Calculated properties

At the r2SCAN+rVV10 level, the reaction Pd* + Cl* + H2O(g) → Pd(OH)* + HCl(g) at a top Pd atom (originally bonded to 4 Cl) on α-PdCl2(110) (1.55 nm² cell) (remark: not checked against measurements) shows a reaction energy of the ligand's uptake of 0.80 eV.
At the GGA-PBEsol level, the P-vacancy pair (PSe–VSe) in 2H-WSe₂ (2H, lattice fixed at experiment, q = -1, C1) shows a mean distance from P to 3 W neighbours (for the defect's P) of 2.436 Å.
At the ωB97M-V/SMD//B3LYP-D4 level, the Si-O bond-breaking step in wet etching of SiO₂ (modeled by the Si(OH)F₂-OSiH₃ cluster) by liquid water (microsolvated with 1 extra H2O, in neat H2O, associative (via adduct)) (remark: this method missed its lab check) shows a Gibbs energy of the product complex relative to the separated reactants (25 °C) of 20.9 kJ/mol.
According to r2SCAN+rVV10, the reaction O-InMe2* + H2O2 → O-InMe(OMe)* + H2O (oxidant's insertion; following O-H* + InMe3 → O-InMe2* + CH4; the grafted In is bonded to one O and one OH of the surface) on bixbyite-structure In₂O₃(111) surface hydroxylated with 3.4 bridge-bonded OH per nm² (1.78 nm² surface cell) (remark: not checked against measurements) has an adsorption energy before reaction (negative if bound) of -1.50 eV and a reaction energy (from the separated reactants to the separated products, at the best site found) of -3.32 eV.
According to PBEsol (partly with r2SCAN force constants) + T-matrix and Boltzmann transport, substitutional Te (TeGe) in Ge (neutral charge state, defect density 1×10²⁰ cm⁻³) (remark: the same calculation in r2SCAN missed its lab check; from a small supercell, whose images affect the defect strongly; the host's gap nearly or wholly closes in this functional; the force constants are rough) has a reduction of the lattice thermal conductivity at 300 K of 32 % and an added thermal resistivity at 300 K of 9.5 m K/kW.
At the r2SCAN with semicore states level, an In atom (bonded to 5 O at 2.05 to 2.25 Å) in a-In-Zn-O (cation ratio In:Zn = 2:1) (quenched structure 6, no defects) (remark: such values missed their lab check, which had only other elements; a learned potential made the glass) shows a quadrupole coupling C_Q of ¹¹⁵In of -217 MHz.
According to HSE06-D3(BJ)//r2SCAN+rVV10, the etch step SF4(g) → F (on 2 Zn) + SF3 (on 1 O) (SF4 breaking its S-F bond) on clean (101̄0) face of ZnO in the wurtzite structure (1.34 nm² surface cell) (remark: not checked against measurements; a barrierless path may exist; the path starts from an adduct; the saddle covers only a later part of the step) has an activation barrier (from the adsorbed state) of 0.03 eV and a transition-state energy (relative to the separated reactants) of -1.24 eV.
At the RPBE on r2SCAN geometries level, Sb migration by the vacancy mechanism in RuSi [Pm-3m] (starting from Sb on Ru's site and a vacancy of Ru, whose lowest pair has Sb moved to Si's site) (remark: not checked against measurements; an upper bound; activation energies built on it missed their lab check) shows a migration barrier (in all three dimensions) of 2.93 eV and a top of the highest hop in which the guest moves (above the lowest guest-vacancy pair) of 1.04 eV.
According to ωB97X-D3(BJ), the gas-phase oxidative addition Ru(dmbd)(CO)2 + GeH4 → RuH(GeH3)(dmbd)(CO)2 (dmbd: 2,3-dimethylbutadiene) (remark: the bond is only partly broken in the product) has a Hirshfeld charge on the Ru in the product of 0.25 e.
At the r2SCAN+rVV10 level, the reaction La-O + NH3 → La-NH2 + H-O of one molecule with one La-O bond in La₂O₃ with an amorphous structure (one typical reaction site, bond length 2.36 Å, first shell of the attacked La: 6 O, of the leaving O: 4 La at 100°, 120° and 133° to the bond) (remark: a learned potential made the glass; other bonds change too; the attacked bond doesn't fully break) shows a zero-point correction to the reaction energy (from the free gas and the empty glass) of 0.06 eV.
According to r2SCAN+rVV10, the antipolar Pbca phase of HfO₂ with uncompensated oxygen vacancies at 3.12% of the oxygen sites (coherent with the polar phase's (111) plane at +2% biaxial strain, in its own energetically preferred orientation, Hf₃₂O₆₂ simulation cell) (remark: not checked against measurements) has an energy relative to the polar Pca21 film of -10.1 meV per formula unit.
According to r2SCAN on r2SCAN+rVV10 geometries, a surface O atom (bonded to Si, and to Co of the adsorbate; 0.3 Å below the adsorbate-free surface's top heavy atom) beside the adsorbed product of the step O-Co(C5H5)* + H2S → O-Co(SH)* + CpH (earlier: CoCp2 binds at O-H and loses Cp as CpH) on (101) surface of α-cristobalite SiO₂ with a single-silanol density of 4.9 nm⁻² (adsorbed at an areal density of 0.61/nm²) (remark: the product may have lower forms) has a Bader charge of O (ground state) of -1.44 e and a Bader charge of O (with the core hole, counting its charge) of -0.83 e.
According to PBEsol at r2SCAN's lattice, the B-vacancy pair (BGa–VGa) in GaN (charge state 0, C1 symmetry) (remark: the ground state's spin is unsure) has a mean distance from B to 3 N neighbours (for the defect's B) of 1.629 Å.
At the HISS level, the P-C pair (P_C–Cᵢ) in 4H-SiC (C k-site, spin moment 1 μB at q = +2, 0 μB at q = +1, not the ground-state structure at q = +1 but a metastable one) (remark: the pair isn't bound at some charges; such values missed their lab check) shows a relaxation energy (charge +2, from the geometry of charge +1) of 0.59 eV, a Huang Rhys factor (charge +2, from the geometry of charge +1) of 12, an effective phonon energy (charge +2, along the +2/+1 configuration coordinate) of 46 meV, a relaxation energy (charge +1, from the geometry of charge +2) of 0.49 eV, a Huang Rhys factor (charge +1, from the geometry of charge +2) of 9.2 and an effective phonon energy (charge +1, along the +2/+1 configuration coordinate) of 47 meV.
At the optB88-vdW//rev-vdW-DF2 level, ZrCl* dissociation to Zr* + Cl* on Al-terminated ZrAl₃(110) (D0₂₃ structure) (remark: the same calculation in rev-vdW-DF2 missed its lab check) shows an activation barrier from the adsorbed reactant of 1.25 eV.
According to r²SCAN, brittle cleavage parallel to the (101̄1) crystallographic plane of Y [P6₃/mmc] (split where the atomic layer spacing is 2.32 Å) (remark: a lower, probably false magnetic state was set aside) has a traction (at a rigid opening of 1.05 Å) of 8.77 GPa, a traction (at a rigid opening of 1.4 Å) of 8.16 GPa, a traction (at a rigid opening of 1.9 Å) of 6.57 GPa, a traction (at a rigid opening of 2.6 Å) of 4.25 GPa and a traction (at a rigid opening of 3.6 Å) of 1.76 GPa.